formula & method & remark & E$_{th}$ (thermochemical, 0 K) [eV] \\
\hline
gas-phase electron-impact dissociative ionization e + AlF(OH)$_2$ → Al(OH)$_2$⁺ + F + 2e & PBE0-D3(BJ)//ωB97X-D3(BJ) & not checked against measurements; a structure keeps a stray imaginary mode & 13.86 \\